Computed values

A Ga atom (bonded to 4 O at 1.82 to 1.89 Å) (the higher in coupling of 2 such) in low-density non-crystalline InGaZnO4 (mass density 5.24 g/cm³) (quenched sample no. 4, free of defects) was studied in r2SCAN meta-GGA (remark: such values missed their lab check; a learned potential made the glass), where its ⁷¹Ga quadrupole coupling C_Q (eQV_zz/h) equals 14.0 MHz and its EFG asymmetry parameter η equals 0.61. A surface O atom (bonded to 2 H and Hf; donating an H bond to O; 1.0 Å below the adsorbate-free surface's top heavy atom) beside reacted HF (split into F (on Hf) and H (on O)) on amorphous HfO2 with 6.7 OH per nm² (coverage 0.84 per nm²) was studied in HSE06 ΔSCF on r2SCAN+rVV10 geometries (remark: its lab check passed, but had no case like this; one small patch, and a learned potential made the glass; other products may be lower), where its O 1s BE (vs. E_vac of the adsorbate-free surface, one-point calibration to experiment) equals 538.19 eV and its O 1s BE shift from the substrate signal equals 3.84 eV. A substitutional phosphorus impurity at the hafnium site in monoclinic HfZrO4 (HZO) (P2_1) (chemically ordered alloy) was studied in r2SCAN with HSE06 band edges (remark: such peaks were too low in GaN; this method missed its lab check on levels), where its emission maximum assuming radiative hole capture by a center of charge -1 equals 1.72 eV. the gas-phase ion-pair formation e⁻ + AlH2I → AlHI⁺ + H⁻ + e⁻ was studied in ωB97M-V//ωB97X-D3(BJ) (remark: not checked against measurements), where its thermochemical threshold Eth(0 K) equals 9.82 eV. Within ωB97X-D3(BJ), gaseous MnOBr (name: bromooxomanganese) is found to have a zero-point energy of 0.066 eV. Within harmonic transition-state theory on RPBE//rev-vdW-DF2, CH3CO(a) → CH3(a) + CO(a) on the tungsten (110) surface is found to have a log10 of the forward rate coefficient in s⁻¹ at 200 °C of -1.8, a log10 of the forward rate coefficient in s⁻¹ at 300 °C of 0.9, a log10 of the forward rate coefficient in s⁻¹ at 400 °C of 2.8 and a base-10 logarithm of the per-site reverse rate constant in s⁻¹ at 300 °C and unit coverages of 0.0. 2L α-In2Se3 (AcBbA/BcCaB, tetrahedral sides inward) (out-of-plane pressure of 2 GPa, stacking labeled bottom to top, anions in uppercase) was studied in HSE06 on r2SCAN+rVV10 geometries (remark: not checked against measurements; a layer's own planes slip at some shifts, so it may keep its form only by symmetry), where its VBM vs. upper vacuum level (at 0.30 of Γ→M) equals -6.995 eV, its proportion of the valence-band-edge state localised in layer 1 from the bottom equals 37 %, its proportion of the valence-band-edge state localised in layer 2 from the bottom equals 63 %, its zone-center conduction-band minimum (CBM) measured from the upper-surface vacuum level equals -5.707 eV, its wavefunction weight on layer 1 from the bottom at the conduction band edge Ec equals 47 % and its wavefunction weight on layer 2 from the bottom at the conduction band edge Ec equals 53 %. Within ωB97X-D3(BJ), gaseous Ge(OH)(acac)⁺ (doublet, cation of: (acetylacetonato)(hydroxo)germanium) is found to have a Hirshfeld charge of the germanium atom of 0.67 e, a hydroxo ligand Hirshfeld charge q(OH) of -0.05 e, a Hirshfeld charge on the 2,4-pentanedionato ligand of 0.38 e, a Hirshfeld ρs(Ge) of 0.64, an unpaired spin population on the hydroxyl ligand from Hirshfeld analysis of 0.18 and a Hirshfeld spin population on the acetylacetonato ligand of 0.18. a free-standing (001) film of 3 cation layers cut from α-PbO2-type (Pbcn) TiO2 (indexed on a 4.5 × 5.5 × 4.9 Å cell, bare) was studied in r2SCAN+rVV10 (remark: not checked against measurements), where its surface stress f along the 4.54 Å cell axis (f > 0 for tension) equals 0.93 N/m, its surface stress perpendicular to the 4.54 Å cell edge (tensile positive) equals 0.95 N/m and its absolute shear surface stress along the 4.54 Å lattice vector equals 0.01 N/m. Within rev-vdW-DF2, the platinum (111) surface with adsorbed NO (cell cross-section 1.29 nm^2) is found to have a work function for an areal density of 7.0 adsorbates per nm² of 6.01 eV, a mean Bader charge per adsorbate at 7.0 per nm² of -0.31 e, a work function for an areal density of 9.3 adsorbates per nm² of 5.90 eV, a mean Bader charge per adsorbate at 9.3 per nm² of -0.27 e, a work function for an areal density of 11.7 adsorbates per nm² of 5.72 eV and a mean Bader charge per adsorbate at 11.7 per nm² of -0.23 e. Within CCSD(T)//PBE0-D3(BJ), the gas-phase reaction AlMe2Et → AlMeEt + Me (remark: not checked against measurements) is found to have a ΔH_diss(298 K) of the bond of 343.7 kJ/mol. Within B3LYP-D4/C-PCM, the second intermediate in the aqueous cleavage of the Si-O bond of SiF3-OSi(OH)F2 (a cluster model of SiO2) by HF (3 further explicit waters, etchant at 1 mol/L, associative path; at this point: adduct) is found to have a d(Si–O) for the bond to the leaving group of 1.725 Å.